{"compound": "MgZnO2 (Pmc21) with Sb on 12.5% of the Mg sites (2.6×10²¹ cm⁻³)", "system": "ordered alloy, periodic array of neutral dopants, at the undoped r2SCAN lattice, site symmetry m, no spin-orbit coupling", "method": "DFT (r2SCAN)", "remark": "not checked against measurements; the host is distorted throughout the cell; another form is close in energy, and other methods may prefer it", "calculated centroid of the majority-spin Sb p-derived in-gap level, measured from the valence band maximum [eV]": 2.97, "calculated bottom of the Sb p in-gap level in the majority-spin channel, referenced to the valence band maximum [eV]": 2.89, "calculated top of the majority-spin Sb p level in the gap above the valence band edge [eV]": 3.04, "electron occupancy of the spin-up (majority) Sb p level in the gap [%]": 100, "Sb-projected weight of the majority-spin Sb p level within the bandgap [%]": 50}